First-principles data

| formula | space group | system | functional | WF [eV] |
|---|---|---|---|---|
| Ni1 P2 Th2(10-10) | P6_3/mmc, hexagonal | NM calculation | DFT-r2SCAN | 3.49 |
| Ag2 K1 Te2(103) | I4/mmm, tetragonal | - | r2SCAN+rVV10 | 4.92 |